DFT results

Calculations on Ca3O4Zn (Pm-3m) with SCAN yield an electron band mass of 0.23 m_e.

Calculations on rock-salt vanadium mononitride (cell parameters taken from VO) with PBEsol yield a max. atomic spin moment ms of 0.000 μ_B.

Calculations on MoS4Ta (Pm) (-2.4% (001) biaxial strain) with PBE+D3(BJ) yield a V/N of 17 Å³/atom.

With LDA, we obtain for ordered Si0.25Ge0.75C (P-43m) (+1.5% (111) biaxial strain) a V/N of 12 Å³/atom.